compound; symmetry; system; functional; remark; result
Hf₂Si; -; (101̄0) surface slab, around 12 angstroms thick, outermost hafnium swapped out for zirconium; HSE12s; -; density of states N(E) averaged over approximately EF ± 0.2 eV 0.535 states/eV per atom
MgYSn2; I4/mmm; (100) surface, 6.8 Å film; DFT-LDA; -; density of states N(E) averaged over approximately EF ± 0.2 eV 0.489 states/eV per atom
PtTe₅(100) slab; P2/m; film 15.3 angstroms in thickness; vdW-DF3-opt2; doubtful; density of states N(E) averaged over approximately EF ± 0.2 eV 0.515 states/eV per atom
Pd; Fm-3m; (311) surface, 5.8 Å film; vdW-DF-C09; -; density of states N(E) averaged over approximately EF ± 0.2 eV 2.190 states/eV per atom
LaY₅As₆(010) slab; C2/m; film 18.5 angstroms in thickness; HSE06 hybrid DFT; -; density of states N(E) averaged over approximately EF ± 0.2 eV 0.131 states/eV per atom
MgIr₂Sn₂(112̄0) slab; P3̄m1; film 8.9 angstroms in thickness; vdW-DF-cx; -; density of states N(E) averaged over approximately EF ± 0.2 eV 0.563 states/eV per atom
Y₅S₆(010) slab; C2/m; film 17.3 angstroms in thickness; HSE06 hybrid DFT; -; density of states N(E) averaged over approximately EF ± 0.2 eV 0.331 states/eV per atom
W₄Mo₄Cr(010) slab; Fmmm; film 9.3 angstroms in thickness; DFT (PBEsol); doubtful; density of states N(E) averaged over approximately EF ± 0.2 eV 0.686 states/eV per atom
Ti₅MnPt₆(001) slab; Immm; film 17.6 angstroms in thickness; r2SCAN+rVV10; doubtful; "density of states N(E) averaged over approximately EF ± 0.2 eV 0.728 states/eV per atom; spin polarization P close to the Fermi level -1.42 %; largest atomic spin magnetic moment 4.062 μ_B"
Co3PtNi2; P3m1; -; HSE06 hybrid DFT; -; "density of states N(E) averaged over approximately EF ± 0.2 eV 0.327 states/eV per atom; spin polarization P close to the Fermi level -32.08 %; largest atomic spin magnetic moment 2.134 μ_B"
NiSiP₂; P3m1; -; HSE03; -; "density of states N(E) averaged over approximately EF ± 0.2 eV 0.265 states/eV per atom; Fermi velocity averaged over the Fermi surface 7.099 10⁵ m/s"
ordered CdS₀.₅Se₀.₅(010) slab; Pmmn; film 11.0 angstroms in thickness; DFT (PBEsol); -; density of states N(E) averaged over approximately EF ± 0.2 eV 0.133 states/eV per atom